Formula, Symmetry, Case, Method, Electron work function [eV]
ordered W0.5Mo0.5N, Imm2, "(100) surface plane, 7.2 Å film", optB88-vdW, 4.80